| Compound | System | Theory | Remark | Result |
|---|---|---|---|---|
| Cu(100) with one Cu atom 1.8 Å below the surface replaced by In | - | BEEF-vdW on rescaled rev-vdW-DF2 geometries | the same calculation in rev-vdW-DF2 missed its lab check on pure metals | substitutional impurity formation energy (μ_In set by gaseous InH₃ minus 3/2 H₂, μ_Cu by bulk solid Cu) -1.55 eV; segregation energy relative to the equivalent site 5.4 Å below the surface (negative if this site is favored) 0.15 eV |
| stepped Ir(211) with one Ir atom at a depth of 0.7 Å replaced by Ti | - | RPBE on rescaled rev-vdW-DF2 geometries | the same calculation in rev-vdW-DF2 missed its lab check on pure metals | E_sub (Ti replacing Ir, solid Ti and Ir as references) -2.54 eV; segregation energy relative to the equivalent site 4.6 Å below the surface (negative if this site is favored) -0.12 eV |
| Rh(100) with one Rh atom 1.8 Å below the surface replaced by Pt | - | rev-vdW-DF2 | this method missed its lab check on pure metals | E_sub (Pt replacing Rh, solid Pt and Rh as references) 0.01 eV; segregation energy relative to the equivalent site 3.7 Å below the surface (negative if this site is favored) 0.07 eV |
| O-substituted C54-TiSi₂(111) (Si-terminated, one Si → O, site depth 0.6 Å) | cell edges a₀ < b₀ < c₀, O sits off the site in the optimized structure | RPBE on rescaled rev-vdW-DF2 geometries | the same calculation in rev-vdW-DF2 missed its lab check on pure metals; the clean surface is partly reconstructed | O_Si defect formation energy with chemical potentials from gas-phase H₂O minus H₂ for O and the elemental solid for Si -0.09 eV; segregation energy relative to the equivalent site 4.4 Å below the surface (negative if this site is favored) -2.12 eV |